{"compound": "bixbyite In2O3", "space_group": "Ia-3, no. 206", "system": "pair made of an oxygen interstitial and a hydrogen interstitial (O_i–H_i), charge +1, C1 symmetry, atom: the defect's H, with 1 O as neighbours", "method": "DFT (r2SCAN)", "distance H···O (to the nearest acceptor that the O-H faces) [Å]": 1.47, "distance O···O (to the nearest acceptor that the O-H faces) [Å]": 2.43, "angle O-H···O (to the nearest acceptor that the O-H faces) [degrees]": 154}